DFT results

revTPSS run on rock-salt PbSe [Fm-3m], +2% biaxial strain in the (001) plane, other dimensions held finished: energy relative to the unstrained structure = 9.661 meV per atom, mean in-plane stress (negative in compression) = 2.526 GPa